First-principles data

[HSE] Zn2Sn2BiP2As (C2, No. 5) (remark: doubtful: it includes the strain energy of another functional's geometry): E_f = -0.13 eV atom⁻¹
[GGA-PBEsol] InAl2P2As (I-4m2): E_f = -0.40 eV atom⁻¹
[GGA-PBEsol] Zr6CoSe2 (P-62m, No. 189): E_f = -0.80 eV atom⁻¹
[DFT-LDA] SnSi5 (I-4m2) (remark: doubtful: it includes the strain energy of another functional's geometry): E_f = 0.09 eV atom⁻¹
[r²SCAN] Mg5SSe4 (Immm): E_f = -1.50 eV atom⁻¹
[r²SCAN] perovskite magnesium metagermanate: E_f = -2.25 eV atom⁻¹ [expt.: MgGeO3 (phase not stated): formation enthalpy -1208.3 kJ/mol, or -2.5046 eV/atom (298 K)]
[SevenNet-0 (machine-learned potential)] SrSnF6 (R-3m, No. 166): E_f = -3.00 eV atom⁻¹
[DFT-LDA] CsK2I3 (P-3m1, No. 164) (remark: doubtful: it includes the strain energy of another functional's geometry): E_f = -1.74 eV atom⁻¹
[r²SCAN] Ti2VAg (P42/mmc, No. 131): E_f = 0.12 eV atom⁻¹
[DFT-LDA] Ti2WAl9 (Fmmm, No. 69) (remark: doubtful: it includes the strain energy of another functional's geometry): E_f = -0.36 eV atom⁻¹
[BEEF-vdW] Ag4Zn2InGa (Cmmm, No. 65): E_f = 0.03 eV atom⁻¹
[DFT-LDA] Ga4TeSe2S (Pm, No. 6): E_f = -0.54 eV atom⁻¹
[r2SCAN+SOC] Cu2Hg2Sc2TeS5 (P1, No. 1): E_f = -0.91 eV atom⁻¹
[r²SCAN] MgTiCuIn (P4mm, No. 99): E_f = -0.13 eV atom⁻¹
[MACE-MPA-0 (machine-learned potential)] MnZn3Se4 (P-43m, No. 215): E_f = -0.56 eV atom⁻¹
[MACE-MPA-0 (machine-learned potential)] MgCd3S4 (P-43m): E_f = -0.84 eV atom⁻¹
[PET-MAD-S 1.6 (machine-learned potential)] BaSnSSe (Pmm2, No. 25): E_f = -1.42 eV atom⁻¹
[GGA-PBEsol] TiRuNiAl (F-43m, No. 216): E_f = -0.68 eV atom⁻¹
[r²SCAN] LuInN2 (I41/amd, No. 141): E_f = -1.01 eV atom⁻¹
[PET-OMat-S (machine-learned potential)] Ce2N2Te (P-3m1, No. 164): E_f = -1.56 eV atom⁻¹
[PET-MAD-S 1.6 (machine-learned potential)] BaPbSe2 (R-3m, No. 166): E_f = -1.54 eV atom⁻¹
[HSE] La4Ni2Zn2BC (I4/mmm, No. 139): E_f = -0.21 eV atom⁻¹
[HSE] Zr5Ni3 (P4/mmm): E_f = -0.25 eV atom⁻¹
[HSE] SrYRu2Si2 (P4mm, No. 99): E_f = -0.80 eV atom⁻¹